Compound; Space group; Case; Method; Remark; Result
W2SiGe; P2/m; on the lattice of Ti2SiGe; HSE; doubtful: a control may not isolate what it is meant to, or may not be quite as described; "electronic density of states near the Fermi level (within about 0.2 eV) 0.661 states/eV per atom; ⟨vF⟩ 5.339 10⁵ m/s"
Sc₄CS₂; Cmmm; -; HSE03; -; electronic density of states near the Fermi level (within about 0.2 eV) 0.406 states/eV per atom